First-principles data

1. HMe-amd adsorbed on Al/Ni-terminated NiAl(110), HMe-amd: N,N'-dimethylacetamidine: optB88-vdW//rev-vdW-DF2 (remark: the same calculation in rev-vdW-DF2 missed its lab check on binding energies) ΔG of adsorption at 200 °C and a pressure of 10 Pa, harmonic adsorbate model 0.20 eV, ΔG of adsorption at 300 °C and a pressure of 10 Pa, harmonic adsorbate model 0.52 eV, ΔG of adsorption at 400 °C and a pressure of 10 Pa, harmonic adsorbate model 0.84 eV
2. CpH on the Co/Si-terminated CoSi(100) surface: r2SCAN+rVV10//rev-vdW-DF2 (remark: the same calculation in rev-vdW-DF2 missed its lab check on binding energies; the slab's lower magnetic state isn't used) ΔG of adsorption at 200 °C and a pressure of 10 Pa, harmonic adsorbate model -0.33 eV, ΔG of adsorption at 300 °C and a pressure of 10 Pa, harmonic adsorbate model -0.04 eV, ΔG of adsorption at 400 °C and a pressure of 10 Pa, harmonic adsorbate model 0.24 eV
3. SiO adsorbed on Si-terminated NiSi2(111): rev-vdW-DF2 (remark: this method missed its lab check on binding energies) ΔG of adsorption at 200 °C and a pressure of 10 Pa, harmonic adsorbate model -1.32 eV, ΔG of adsorption at 300 °C and a pressure of 10 Pa, harmonic adsorbate model -1.07 eV, ΔG of adsorption at 400 °C and a pressure of 10 Pa, harmonic adsorbate model -0.82 eV
4. Al-terminated Al3Ti(110) slab with adsorbed cyclo[CH2CH2CH2CHCH]: optB88-vdW//rev-vdW-DF2 (remark: the same calculation in rev-vdW-DF2 missed its lab check on binding energies) ΔG of adsorption at 200 °C and a pressure of 10 Pa, harmonic adsorbate model 0.61 eV, ΔG of adsorption at 300 °C and a pressure of 10 Pa, harmonic adsorbate model 0.84 eV, ΔG of adsorption at 400 °C and a pressure of 10 Pa, harmonic adsorbate model 1.08 eV
5. AlH2(CH3) adsorbed on the Al/Ir termination of IrAl(110): rev-vdW-DF2 (remark: this method missed its lab check on binding energies; a bond is so stretched that an adsorbate may be little more than its pieces) ΔG of adsorption at 200 °C and a pressure of 10 Pa, harmonic adsorbate model -2.54 eV, ΔG of adsorption at 300 °C and a pressure of 10 Pa, harmonic adsorbate model -2.29 eV, ΔG of adsorption at 400 °C and a pressure of 10 Pa, harmonic adsorbate model -2.05 eV
6. CH3I adsorbed on Si-terminated TiSi(210) (axes b < c < a): rev-vdW-DF2 (remark: this method missed its lab check on binding energies) ΔG of adsorption at 200 °C and a pressure of 10 Pa, harmonic adsorbate model 0.20 eV, ΔG of adsorption at 300 °C and a pressure of 10 Pa, harmonic adsorbate model 0.42 eV, ΔG of adsorption at 400 °C and a pressure of 10 Pa, harmonic adsorbate model 0.64 eV
7. cyclo-CH2CH2CH2CH2CH2CH2CH2CH2 adsorbed on Cu(111): rev-vdW-DF2 (remark: this method missed its lab check on binding energies) ΔG of adsorption at 200 °C and a pressure of 10 Pa, harmonic adsorbate model 0.57 eV, ΔG of adsorption at 300 °C and a pressure of 10 Pa, harmonic adsorbate model 0.82 eV, ΔG of adsorption at 400 °C and a pressure of 10 Pa, harmonic adsorbate model 1.06 eV
8. Si-terminated MoSi2(10-11) slab (hexagonal bulk structure) with CH3OH adsorbed: optB88-vdW//rev-vdW-DF2 (remark: the same calculation in rev-vdW-DF2 missed its lab check on binding energies) ΔG of adsorption at 200 °C and a pressure of 10 Pa, harmonic adsorbate model 0.59 eV, ΔG of adsorption at 300 °C and a pressure of 10 Pa, harmonic adsorbate model 0.83 eV, ΔG of adsorption at 400 °C and a pressure of 10 Pa, harmonic adsorbate model 1.06 eV
9. CH3C(CH2)OH adsorbed on Ru/Si-terminated CsCl-type RuSi(110): optB88-vdW//rev-vdW-DF2 (remark: the same calculation in rev-vdW-DF2 missed its lab check on binding energies) ΔG of adsorption at 200 °C and a pressure of 10 Pa, harmonic adsorbate model 0.35 eV, ΔG of adsorption at 300 °C and a pressure of 10 Pa, harmonic adsorbate model 0.61 eV, ΔG of adsorption at 400 °C and a pressure of 10 Pa, harmonic adsorbate model 0.86 eV
10. TaI5 adsorbed on the (10-12) facet of TaSi2 with Si as the terminating layer: r2SCAN+rVV10//rev-vdW-DF2 (remark: the same calculation in rev-vdW-DF2 missed its lab check on binding energies; some starts fell apart, so it may be short-lived) ΔG of adsorption at 200 °C and a pressure of 10 Pa, harmonic adsorbate model -1.44 eV, ΔG of adsorption at 300 °C and a pressure of 10 Pa, harmonic adsorbate model -1.15 eV, ΔG of adsorption at 400 °C and a pressure of 10 Pa, harmonic adsorbate model -0.86 eV
11. Si-terminated CoSi2(111) slab with adsorbed cyclo[CH(SiH3)CHCHCHCH]: rev-vdW-DF2 (remark: this method missed its lab check on binding energies) ΔG of adsorption at 200 °C and a pressure of 10 Pa, harmonic adsorbate model 0.61 eV, ΔG of adsorption at 300 °C and a pressure of 10 Pa, harmonic adsorbate model 0.89 eV, ΔG of adsorption at 400 °C and a pressure of 10 Pa, harmonic adsorbate model 1.17 eV
12. adsorbed Rh(CH2CHCH2)(CO)2 on the Si-terminated (011) surface of MnP-type RhSi (axis convention b < a < c): RPBE//rev-vdW-DF2 (remark: the same calculation in rev-vdW-DF2 missed its lab check on binding energies) ΔG of adsorption at 200 °C and a pressure of 10 Pa, harmonic adsorbate model 0.51 eV, ΔG of adsorption at 300 °C and a pressure of 10 Pa, harmonic adsorbate model 0.82 eV, ΔG of adsorption at 400 °C and a pressure of 10 Pa, harmonic adsorbate model 1.13 eV
13. SiH2I2 adspecies on the Si-terminated (011) surface of IrSi (cell axes b < a < c): optB88-vdW//rev-vdW-DF2 (remark: the same calculation in rev-vdW-DF2 missed its lab check on binding energies; some starts fell apart, so it may be short-lived) ΔG of adsorption at 200 °C and a pressure of 10 Pa, harmonic adsorbate model 0.47 eV, ΔG of adsorption at 300 °C and a pressure of 10 Pa, harmonic adsorbate model 0.72 eV, ΔG of adsorption at 400 °C and a pressure of 10 Pa, harmonic adsorbate model 0.97 eV
14. AlCl adsorbed on the (100) facet of RuAl with Al as the terminating layer: rev-vdW-DF2 (remark: this method missed its lab check on binding energies) ΔG of adsorption at 200 °C and a pressure of 10 Pa, harmonic adsorbate model -0.30 eV, ΔG of adsorption at 300 °C and a pressure of 10 Pa, harmonic adsorbate model -0.06 eV, ΔG of adsorption at 400 °C and a pressure of 10 Pa, harmonic adsorbate model 0.16 eV
15. AlCpCl2 adsorbed on Al/Rh-terminated RhAl(110): rev-vdW-DF2 (remark: this method missed its lab check on binding energies) ΔG of adsorption at 200 °C and a pressure of 10 Pa, harmonic adsorbate model -1.25 eV, ΔG of adsorption at 300 °C and a pressure of 10 Pa, harmonic adsorbate model -0.95 eV, ΔG of adsorption at 400 °C and a pressure of 10 Pa, harmonic adsorbate model -0.66 eV
16. HCHO adspecies on the Si-terminated (011) surface of PtSi (cell axes b < a < c): RPBE//rev-vdW-DF2 (remark: the same calculation in rev-vdW-DF2 missed its lab check on binding energies) ΔG of adsorption at 200 °C and a pressure of 10 Pa, harmonic adsorbate model -0.18 eV, ΔG of adsorption at 300 °C and a pressure of 10 Pa, harmonic adsorbate model 0.08 eV, ΔG of adsorption at 400 °C and a pressure of 10 Pa, harmonic adsorbate model 0.34 eV